Crystal, Space group, System, Theory, Workfunction [eV]
BeSnSb2 (101) surface, I-42d, terminated by Sn over Sb, r2SCAN+rVV10, 4.7